DFT results

- ordered W0.75Mo0.25S0.25Se1.75 (Cm, no. 8), V_W^0 center (next to 6 Se), 24-atom simulation cell, with respect to the elemental phases: HSE06+D3(BJ) (remark: doubtful: it includes the strain energy of another functional's geometry) defect formation enthalpy ΔH_f 5.5 eV